With r²SCAN, we obtain for a (111) slab of Cr$_{3}$B$_{2}$ (Cmmm, #65) (no spin) a workfunction of 5.12 eV.
With r²SCAN, we obtain for a (212) slab of TiHgGa$_{2}$ (P4/mmm, #123) a workfunction of 4.30 eV.
Calculations on the (01-18) surface of SrTa2N2 (R-3m) with r²SCAN yield a workfunction of 2.72 eV.
Calculations on the (111) surface of MnTi2O4 (Fd-3m) with r²SCAN yield a workfunction of 3.57 eV.